Computed values

Calculations on the band of the antisymmetric O-H stretch of hydrogen-bonded OH2 bonded to La (one mode per cell) at the reacting site before the step La-O-H* + HfCl4 → La-O-HfCl3* + HCl (earlier: LaCp3 binds at O-H and loses Cp as CpH, then H2O replaces the grafted group's Cp with OH, releasing CpH (twice)) on α-cristobalite SiO2(101) with 4.9 single silanols per nm² (1.6 nm² cell) with DFT (PBEsol) (remark: not checked against measurements; other bonds also changed, which the equation doesn't show; rough, from few k-points) yield an infrared intensity (per cell, summed over both in-plane directions) of 760 km/mol.